Calculated properties

copper germanium selenide (Cu2GeSe3) in Cmc21, #36, (1 1 0) surface, 11.7 Å thick
functional: HISS
remark: doubtful: it includes the strain energy of another functional's geometry
surface energy γ: 0.33 J/m2

Rb2PdO2 (0 1 0) in Immm, #71, 12.3 Å thick
functional: DFT-LDA
remark: doubtful: it includes the strain energy of another functional's geometry
surface energy γ: 0.83 J/m2

Y4Co4Ga (0 1 0) in C2/m, #12, 8.0 Å thick
functional: hybrid DFT (HSE06)
remark: doubtful: it includes the strain energy of another functional's geometry
surface energy γ: 1.28 J/m2

MgGa2 (1 1 0) in I4/mmm, #139, 4.3 Å thick
functional: DFT (PBEsol)
surface energy γ: 0.68 J/m2

Mg2AuAg (1 1 0) in Fm-3m, #225, 11.5 Å thick
functional: TM
remark: doubtful: it includes the strain energy of another functional's geometry
surface energy γ: 1.14 J/m2

Sc6Ru5Sn in Immm, (001) surface, 6.8 Å film
functional: PET-OMat-S (machine-learned potential)
surface energy γ: 1.92 J/m2

SrNiCu2 (11-20) in R3m, #160, 4.1 Å thick
functional: hybrid DFT (HSE06)
remark: doubtful: it includes the strain energy of another functional's geometry
surface energy γ: 0.97 J/m2

PdPb2 in I4/mcm, (100) surface, 17.2 Å film
functional: DFT-LDA
remark: doubtful: it includes the strain energy of another functional's geometry
surface energy γ: 0.75 J/m2

In2CoNiSb2 in R3m, (11-20) surface, 4.3 Å film
functional: HSE12
remark: doubtful: it includes the strain energy of another functional's geometry
surface energy γ: 0.87 J/m2

Ir2ZnGa (1 1 0) in P4/mmm, #123, 10.6 Å thick
functional: vdW-DF-C09
remark: doubtful: it includes the strain energy of another functional's geometry
surface energy γ: 2.46 J/m2

Mn3Au4 (1 1 0) in I4/mmm, #139, 4.7 Å thick
functional: DFT (r2SCAN)
remark: not the ground state
surface energy γ: 0.94 J/m2

Ag3Al7 (1 1 0) in C2/m, #12, 8.7 Å thick
functional: vdW-DF-C09
remark: doubtful: it includes the strain energy of another functional's geometry
surface energy γ: 1.19 J/m2

Ca2Pd6Si (0001) in R-3m, #166, 15.1 Å thick
functional: hybrid DFT (HSE06)
remark: doubtful: it includes the strain energy of another functional's geometry
surface energy γ: 1.21 J/m2

PtAg (1 1 0) in P4/nmm, #129, 3.9 Å thick
functional: CHGNet 0.3.0 (machine-learned potential)
surface energy γ: 0.88 J/m2

scheelite-type BaWO4 in I41/a, (001) surface, 12.5 Å film
functional: MACE-MPA-0 (machine-learned potential)
surface energy γ: 0.41 J/m2

FeRh2Co (1 0 0) in I-4m2, #119, 7.3 Å thick
functional: BLYP
remark: doubtful: it includes the strain energy of another functional's geometry
surface energy γ: 1.73 J/m2

La3RuTe (0 1 0) in C2/m, #12, 8.6 Å thick
functional: DFT (PBEsol)
surface energy γ: 0.86 J/m2

Y3Ni2Si2 in Immm, (010) surface, 8.1 Å film
functional: optPBE-vdW
remark: doubtful: it includes the strain energy of another functional's geometry
surface energy γ: 1.56 J/m2

La2AgCu in Pmn21, (100) surface, 7.0 Å film
functional: HISS+SOC
remark: doubtful: it includes the strain energy of another functional's geometry
surface energy γ: 0.92 J/m2

ZnAl3 (0 1 0) in C2/m, #12, 5.6 Å thick
functional: DFT (PBEsol)
surface energy γ: 1.04 J/m2

CaIrO4 (0 1 0) in P21/c, #14, 7.7 Å thick
functional: r2SCAN+D3(BJ)-ATM
remark: doubtful: it includes the strain energy of another functional's geometry
surface energy γ: 0.93 J/m2

LaAuAs (11-20) in P3m1, #156, 8.8 Å thick
functional: DFT (r2SCAN)
remark: doubtful: it includes the strain energy of another functional's geometry
surface energy γ: 0.81 J/m2

ZrGe3 (0 0 1) in Cmcm, #63, 5.7 Å thick
functional: PBEsol+D3(BJ)
surface energy γ: 1.79 J/m2

ordered Cd0.25Zn0.75S (11-20) in R3m, #160, 5.8 Å thick
functional: PET-OMAD-S+D3(BJ) (machine-learned potential)
surface energy γ: 0.72 J/m2

Ba2Sr2Ca3 (0 0 1) in P-1, #2, 17.4 Å thick
functional: PET-OMAD-S (machine-learned potential)
surface energy γ: 0.35 J/m2

Mg3ZnAl3Ge2 in P-62m, (10-10) surface, 17.5 Å film
functional: hybrid DFT (HSE06)
remark: doubtful: it includes the strain energy of another functional's geometry
surface energy γ: 0.79 J/m2

NaAgC2 (1 1 0) in P4/mmm, #123, 13.1 Å thick
functional: hybrid DFT (HSE06)
surface energy γ: 0.15 J/m2

Co2PtNi in I4/mmm, (100) surface, 7.2 Å film
functional: EAM (force field)
surface energy γ: 2.38 J/m2

MnAu6Ag2 (1 0 0) in C2/m, #12, 8.6 Å thick
functional: DFT-LDA
remark: doubtful: it includes the strain energy of another functional's geometry
surface energy γ: 1.70 J/m2

Ti2NbCN2 (1 1 0) in I4/mmm, #139, 8.6 Å thick
functional: PET-MAD-S 1.6 (machine-learned potential)
surface energy γ: 1.35 J/m2

VNiGe (0 1 0) in Pnma, #62, 7.2 Å thick
functional: HSEsol
remark: doubtful: it includes the strain energy of another functional's geometry
surface energy γ: 1.92 J/m2

BaScCuSe3 (0 1 0) in P21/m, #11, 8.0 Å thick
functional: r2SCAN+D3(BJ)+SOC
remark: doubtful: it includes the strain energy of another functional's geometry
surface energy γ: 0.73 J/m2